We ran r2SCAN on B2 GdRh (110) and found that its work function is 3.47 eV.
When PbCuAsO4 (space group P-1) is calculated with HSEsol, the calculated band-gap energy is 3.38 eV.
We ran Boltzmann equation in r2SCAN+U on CuTi2O5 (space group C2/c) (remark: without scattering by spins) and found that its r2SCAN+U Boltzmann-transport phonon thermal conductivity anisotropy factor (highest/lowest direction) at T = 300 K is 1.41, its lowest directional κL at 300 K (r2SCAN+U, phonon BTE) is 4.77 W/(m K) and its average lattice thermal conductivity at 300 K (r2SCAN+U) is 5.45 W/(m K).
We ran r2SCAN+rVV10 on ScInS3 (space group I41/amd) and found that its static dielectric constant is 12.8.
We ran r2SCAN+rVV10 on Tl2Sn2S5 (space group C2/c) and found that its E_f is -0.51 eV per atom.
When Nb3B2 (space group P4/mbm) is calculated with r2SCAN, the volume per atom is 12.7 Å³/atom.
We ran r2SCAN on the (010) surface of wolframite-type GaTaO4 (space group P2/c) and found that its VBM depth below vacuum is 7.65 eV.
We ran r2SCAN+rVV10 on Ba3Ag2S4 (space group C2/m) and found that its E_f is -1.67 eV per atom.
When BaBiSb (space group P21/m) is calculated with r2SCAN (remark: only rough, in a semimetal), the principal plasma energy ratio ħω_p,mid/ħω_p,max is 0.79.
We ran r2SCAN on CuHgSI (space group Pna21) and found that its magnetic moment is 0.00 μB per atom.
We ran derived from AMSET without the carriers' screening of phonons (r2SCAN's bands fitted to HSE06's, with spin-orbit coupling), and from the phonons' Boltzmann equation (r2SCAN+rVV10) on HgZn3Se4 (space group Pmn21) and found that its n-type zT_max at 900 K with κ_lat extrapolated from 300 K is 0.396.
We ran r2SCAN on KZn4Sb3O12 (space group R3) and found that its E_f is -1.67 eV per atom.
We ran r2SCAN with the gap of HSE06, with independent particles on Ge2TeS (space group R-3m) and found that its extinction coefficient k of the film at 248 nm is 2.61 and its film refractive index at 248 nm is 0.74.
We ran r2SCAN with independent particles and HSE06's gap on Cu2HgGeSeS3 (space group Cm) and found that its difference in optical absorption threshold between polarizations is 0.05 eV, its electronic contribution to the relative permittivity at the independent-particle level is 9.29, its photovoltaic efficiency limit for an absorber thickness of 500 nm is 30.4 % and its linear absorption coefficient at a wavelength of 589 nm is 11.00 per μm.
We ran derived from AMSET without the carriers' screening of phonons (r2SCAN's bands fitted to HSE06's, with spin-orbit coupling), and from the phonons' Boltzmann equation (r2SCAN+rVV10) on ZrSnSe4 (space group Imm2) and found that its n-type zT_max at 600 K with κ_lat extrapolated from 300 K is 0.694.
We ran Boltzmann equation in r2SCAN+rVV10, with Zn's mass set to 200.6 on Hg3ZnS4 (space group P-43m) (temperature: 300, mass of: Zn, mass: 200.6) and found that its wave-like tunneling fraction of the lattice thermal conductivity at 300 K from the Boltzmann transport equation in r2SCAN with the mass of one element altered is 22.44 %, its r2SCAN BTE 4ph share of heat-carrying phonon scattering at T = 300 K with mass substitution on one element is 49.4 %, its phonon MFP at 50% κL accumulation at 300 K from the r2SCAN BTE with the atomic mass of one element modified is 4.5 nm, its a-axis lattice thermal conductivity κ_lat at 300 K with mass substitution on one element (r2SCAN, phonon BTE) is 0.74 W/(m K), its b-axis lattice thermal conductivity at 300 K (BTE, r2SCAN) with the atomic mass of one element changed is 0.74 W/(m K) and its lattice thermal conductivity along the c axis at 300 K (BTE, r2SCAN, one element's mass modified) is 0.74 W/(m K).
We ran HSE06+D3 on InAsS3 (space group Cmc21) and found that its volume per atom is 20.7 Å³/atom.
When lanthanum vanadate (space group I41/a) is calculated with r2SCAN+rVV10, the magnetic moment is 0.00 μB per atom.
When AgCd2InS4 (space group Cm) is calculated with DD-r2SCANH with spin-orbit coupling, the calculated band-gap energy is 1.56 eV.
When TaMo7 (space group Immm) is calculated with r2SCAN, the density ρ is 11.13 g cm⁻³, the E_hull (compound itself excluded from the hull) is 3 meV/atom, the atomization energy per atom is 5.97 eV per atom and the total DOS at the Fermi energy is 0.47 per eV per atom.
When AgAuTe (space group P21/c) is calculated with r2SCAN, the density ρ is 9.39 g cm⁻³, the E_hull (compound itself excluded from the hull) is 3 meV/atom, the atomization energy per atom is 2.95 eV per atom and the total DOS at the Fermi energy is 0.09 per eV per atom.
When monoclinic Gd2MoO6 is calculated with Boltzmann equation in the hybrid HSE06, the wave-like tunneling fraction of κL at 300 K from the Boltzmann transport equation with HSE06 is 23.15 % and the average phonon linewidth-to-frequency ratio at 300 K from the Boltzmann transport equation with HSE06 is 2.66 %.
We ran Boltzmann equation in r2SCAN on Y2O2(O2) (space group C2/m) and found that its ratio of coherence conductivity κc to total lattice thermal conductivity κL at 600 K (BTE with the r2SCAN functional) is 4.30 %, its max-to-min anisotropy ratio of the phonon thermal conductivity at 600 K from r²SCAN BTE calculations is 1.20, its lattice contribution to the thermal conductivity along the least conducting axis at 600 K, calculated by solving the BTE with the r²SCAN functional is 7.13 W/(m K), its mean fractional phonon linewidth at T = 600 K from r²SCAN Boltzmann transport calculations is 3.12 % and its r2SCAN direction-averaged lattice thermal conductivity κL at 600 K is 8.03 W/(m K).
We ran r2SCAN on orthorhombic bismuth metasilicate (space group Cmc21) and found that its volume per atom is 14.0 Å³/atom.